{"formula": "TaNi", "sg": "P4/nmm", "case": "-0.75% biaxial strain in the (001) plane", "xc": "PET-MAD-S 1.6 (machine-learned potential)", "strain energy per atom [meV per atom]": 2.023, "average in-plane stress (tensile positive) [GPa]": -3.004}
{"formula": "MgCd2STe2", "sg": "C2", "xc": "hybrid DFT (HSE06)", "remark": "doubtful", "computed direct gap E_g,dir [eV]": 1.172, "hole effective mass (harmonic mean over directions) [m_e]": 0.469}